Calculations on O at the Σ13 (31-40)[0001] symmetric tilt grain boundary in hcp Ru (0.83 nm² per solute atom) with r2SCAN (remark: not checked against measurements; the host has moments that may be an artifact) yield a free-surface segregation energy from an interstitial site in bulk Ru (negative if bound), solute left where the cleavage finds it of -4.04 eV.